Computed values

orthorhombic RbK4Cl5 [No. 65]
functional: PET-MAD, harmonic, on a structure that the potential relaxed and DFT didn't
lowest optical phonon at Γ (negative if imaginary) by a learned potential: -24 cm⁻¹
highest phonon at Γ without the LO shift by a learned potential: 201 cm⁻¹
lowest phonon among the waves that double the cell (negative if imaginary) by a learned potential: -24 cm⁻¹
most imaginary phonon (negative, or 0 if there is none) by a learned potential: -24 cm⁻¹
top of the phonon spectrum by a learned potential: 201 cm⁻¹

CaAl$_{2}$Se$_{4}$ [I$\bar{4}$, #82]
functional: PET-MAD, harmonic, on a structure that the potential relaxed and DFT didn't
lowest optical phonon at Γ (negative if imaginary) by a learned potential: 78 cm⁻¹
highest phonon at Γ without the LO shift by a learned potential: 395 cm⁻¹
lowest phonon among the waves that double the cell (negative if imaginary) by a learned potential: -40 cm⁻¹
most imaginary phonon (negative, or 0 if there is none) by a learned potential: -41 cm⁻¹
top of the phonon spectrum by a learned potential: 431 cm⁻¹

Sr$_{2}$NdZn$_{5}$ [Cmcm, #63]
functional: a learned potential, harmonic, on a structure that the potential relaxed and DFT didn't
lowest optical phonon at Γ (negative if imaginary) by a learned potential: 20 cm⁻¹
highest phonon at Γ without the LO shift by a learned potential: 169 cm⁻¹
lowest phonon among the waves that double the cell (negative if imaginary) by a learned potential: 16 cm⁻¹
most imaginary phonon (negative, or 0 if there is none) by a learned potential: 0 cm⁻¹
top of the phonon spectrum by a learned potential: 177 cm⁻¹
mean phonon frequency by a learned potential: 103 cm⁻¹

ZrNb$_{2}$Te$_{6}$ [P$\bar{3}$1m, #162]
functional: PET-OMat, harmonic (on a structure that the potential relaxed and DFT didn't)
lowest optical phonon at Γ (negative if imaginary) by a learned potential: 73 cm⁻¹
highest phonon at Γ without the LO shift by a learned potential: 242 cm⁻¹
lowest phonon among the waves that double the cell (negative if imaginary) by a learned potential: 15 cm⁻¹
most imaginary phonon (negative, or 0 if there is none) by a learned potential: 0 cm⁻¹
top of the phonon spectrum by a learned potential: 246 cm⁻¹
mean phonon frequency by a learned potential: 120 cm⁻¹

CsTc$_{3}$Te$_{3}$ [P6$_{3}$/m, #176]
functional: a learned potential, harmonic, on a structure that the potential relaxed and DFT didn't
lowest optical phonon at Γ (negative if imaginary) by a learned potential: 44 cm⁻¹
highest phonon at Γ without the LO shift by a learned potential: 244 cm⁻¹
lowest phonon among the waves that double the cell (negative if imaginary) by a learned potential: 19 cm⁻¹
most imaginary phonon (negative, or 0 if there is none) by a learned potential: 0 cm⁻¹
top of the phonon spectrum by a learned potential: 256 cm⁻¹
mean phonon frequency by a learned potential: 139 cm⁻¹

Tl$_{3}$TaSe$_{6}$ [C2, #5]
functional: PET-MAD, harmonic (on a structure that the potential relaxed and DFT didn't)
lowest optical phonon at Γ (negative if imaginary) by a learned potential: 18 cm⁻¹
highest phonon at Γ without the LO shift by a learned potential: 291 cm⁻¹
lowest phonon among the waves that double the cell (negative if imaginary) by a learned potential: -11 cm⁻¹
most imaginary phonon (negative, or 0 if there is none) by a learned potential: -11 cm⁻¹
top of the phonon spectrum by a learned potential: 293 cm⁻¹

La$_{5}$S$_{8}$I$_{15}$ [Cm, #8]
functional: a learned potential, harmonic, on a structure that the potential relaxed and DFT didn't
lowest optical phonon at Γ (negative if imaginary) by a learned potential: 17 cm⁻¹
highest phonon at Γ without the LO shift by a learned potential: 484 cm⁻¹
lowest phonon among the waves that double the cell (negative if imaginary) by a learned potential: 5 cm⁻¹
most imaginary phonon (negative, or 0 if there is none) by a learned potential: 0 cm⁻¹
top of the phonon spectrum by a learned potential: 484 cm⁻¹
mean phonon frequency by a learned potential: 132 cm⁻¹

Ba$_{3}$Ir$_{2}$O$_{9}$ [R$\bar{3}$m, #166]
functional: PET-OMat, harmonic (on a structure that the potential relaxed and DFT didn't)
lowest optical phonon at Γ (negative if imaginary) by a learned potential: -37 cm⁻¹
highest phonon at Γ without the LO shift by a learned potential: 711 cm⁻¹
lowest phonon among the waves that double the cell (negative if imaginary) by a learned potential: -8 cm⁻¹
most imaginary phonon (negative, or 0 if there is none) by a learned potential: -37 cm⁻¹
top of the phonon spectrum by a learned potential: 714 cm⁻¹

KLi$_{3}$AgBr$_{5}$ [P2$_{1}$, #4]
functional: a learned potential, harmonic, on a structure that the potential relaxed and DFT didn't
lowest optical phonon at Γ (negative if imaginary) by a learned potential: 22 cm⁻¹
highest phonon at Γ without the LO shift by a learned potential: 360 cm⁻¹
lowest phonon among the waves that double the cell (negative if imaginary) by a learned potential: -7 cm⁻¹
top of the phonon spectrum by a learned potential: 375 cm⁻¹

K2Nb3Tc3Te6 [P-6]
functional: PET-MAD, harmonic, on a structure that the potential relaxed and DFT didn't
lowest optical phonon at Γ (negative if imaginary) by a learned potential: 35 cm⁻¹
highest phonon at Γ without the LO shift by a learned potential: 294 cm⁻¹
lowest phonon among the waves that double the cell (negative if imaginary) by a learned potential: 18 cm⁻¹
most imaginary phonon (negative, or 0 if there is none) by a learned potential: 0 cm⁻¹
top of the phonon spectrum by a learned potential: 305 cm⁻¹
mean phonon frequency by a learned potential: 128 cm⁻¹

H$_{3}$P$_{2}$O$_{2}$Cl$_{3}$ [Cm, #8]
functional: PET-MAD, harmonic (on a structure that the potential relaxed and DFT didn't)
lowest optical phonon at Γ (negative if imaginary) by a learned potential: -23 cm⁻¹
highest phonon at Γ without the LO shift by a learned potential: 3230 cm⁻¹
lowest phonon among the waves that double the cell (negative if imaginary) by a learned potential: -25 cm⁻¹
most imaginary phonon (negative, or 0 if there is none) by a learned potential: -27 cm⁻¹
top of the phonon spectrum by a learned potential: 3254 cm⁻¹

Li7Rh7B4 [Cmmm]
functional: a learned potential, harmonic, on a structure that the potential relaxed and DFT didn't
lowest optical phonon at Γ (negative if imaginary) by a learned potential: 74 cm⁻¹
highest phonon at Γ without the LO shift by a learned potential: 638 cm⁻¹
lowest phonon among the waves that double the cell (negative if imaginary) by a learned potential: -16 cm⁻¹
most imaginary phonon (negative, or 0 if there is none) by a learned potential: -16 cm⁻¹
top of the phonon spectrum by a learned potential: 676 cm⁻¹

Na$_{2}$NiF$_{4}$ [Cmmm, #65]
functional: PET-OMat, harmonic (on a structure that the potential relaxed and DFT didn't)
lowest optical phonon at Γ (negative if imaginary) by a learned potential: 97 cm⁻¹
highest phonon at Γ without the LO shift by a learned potential: 388 cm⁻¹
lowest phonon among the waves that double the cell (negative if imaginary) by a learned potential: 16 cm⁻¹
most imaginary phonon (negative, or 0 if there is none) by a learned potential: 0 cm⁻¹
top of the phonon spectrum by a learned potential: 445 cm⁻¹
mean phonon frequency by a learned potential: 243 cm⁻¹

CsKU$_{2}$Si$_{4}$O$_{14}$ [Amm2, #38]
functional: PET-OMat, harmonic (on a structure that the potential relaxed and DFT didn't)
lowest optical phonon at Γ (negative if imaginary) by a learned potential: 42 cm⁻¹
highest phonon at Γ without the LO shift by a learned potential: 1144 cm⁻¹
lowest phonon among the waves that double the cell (negative if imaginary) by a learned potential: 33 cm⁻¹
most imaginary phonon (negative, or 0 if there is none) by a learned potential: 0 cm⁻¹
top of the phonon spectrum by a learned potential: 1163 cm⁻¹
mean phonon frequency by a learned potential: 401 cm⁻¹

Be$_{6}$B$_{2}$O$_{9}$ [P1, #1]
functional: a learned potential, harmonic, on a structure that the potential relaxed and DFT didn't
lowest optical phonon at Γ (negative if imaginary) by a learned potential: 109 cm⁻¹
highest phonon at Γ without the LO shift by a learned potential: 1253 cm⁻¹
lowest phonon among the waves that double the cell (negative if imaginary) by a learned potential: 52 cm⁻¹
most imaginary phonon (negative, or 0 if there is none) by a learned potential: 0 cm⁻¹
top of the phonon spectrum by a learned potential: 1302 cm⁻¹
mean phonon frequency by a learned potential: 672 cm⁻¹

CdCoTc$_{2}$O$_{6}$ [R3, #146]
functional: a learned potential, harmonic, on a structure that the potential relaxed and DFT didn't
lowest optical phonon at Γ (negative if imaginary) by a learned potential: 92 cm⁻¹
highest phonon at Γ without the LO shift by a learned potential: 732 cm⁻¹
lowest phonon among the waves that double the cell (negative if imaginary) by a learned potential: 70 cm⁻¹
most imaginary phonon (negative, or 0 if there is none) by a learned potential: 0 cm⁻¹
top of the phonon spectrum by a learned potential: 732 cm⁻¹
mean phonon frequency by a learned potential: 347 cm⁻¹

trigonal MnC3Se [P-3m1, No. 164]
functional: PET-OMat, harmonic (on a structure that the potential relaxed and DFT didn't)
lowest optical phonon at Γ (negative if imaginary) by a learned potential: 48 cm⁻¹
highest phonon at Γ without the LO shift by a learned potential: 1550 cm⁻¹
lowest phonon among the waves that double the cell (negative if imaginary) by a learned potential: 23 cm⁻¹
most imaginary phonon (negative, or 0 if there is none) by a learned potential: 0 cm⁻¹
top of the phonon spectrum by a learned potential: 1602 cm⁻¹
mean phonon frequency by a learned potential: 608 cm⁻¹

Li$_{3}$PdGe [P6$_{3}$mc, #186]
functional: PET-MAD, harmonic (on a structure that the potential relaxed and DFT didn't)
lowest optical phonon at Γ (negative if imaginary) by a learned potential: 27 cm⁻¹
highest phonon at Γ without the LO shift by a learned potential: 480 cm⁻¹
lowest phonon among the waves that double the cell (negative if imaginary) by a learned potential: 17 cm⁻¹
most imaginary phonon (negative, or 0 if there is none) by a learned potential: 0 cm⁻¹
top of the phonon spectrum by a learned potential: 489 cm⁻¹
mean phonon frequency by a learned potential: 235 cm⁻¹

Ba$_{3}$Hg$_{2}$Cd$_{6}$Zn$_{4}$ [I4/mmm, #139]
functional: PET-MAD, harmonic (on a structure that the potential relaxed and DFT didn't)
lowest optical phonon at Γ (negative if imaginary) by a learned potential: 30 cm⁻¹
highest phonon at Γ without the LO shift by a learned potential: 143 cm⁻¹
lowest phonon among the waves that double the cell (negative if imaginary) by a learned potential: 16 cm⁻¹
most imaginary phonon (negative, or 0 if there is none) by a learned potential: 0 cm⁻¹
top of the phonon spectrum by a learned potential: 153 cm⁻¹
mean phonon frequency by a learned potential: 83 cm⁻¹

Na$_{2}$Cu$_{7}$S$_{8}$ [R$\bar{3}$m, #166]
functional: PET-MAD, harmonic (on a structure that the potential relaxed and DFT didn't)
lowest optical phonon at Γ (negative if imaginary) by a learned potential: 24 cm⁻¹
highest phonon at Γ without the LO shift by a learned potential: 483 cm⁻¹
lowest phonon among the waves that double the cell (negative if imaginary) by a learned potential: 12 cm⁻¹
most imaginary phonon (negative, or 0 if there is none) by a learned potential: 0 cm⁻¹
top of the phonon spectrum by a learned potential: 483 cm⁻¹
mean phonon frequency by a learned potential: 186 cm⁻¹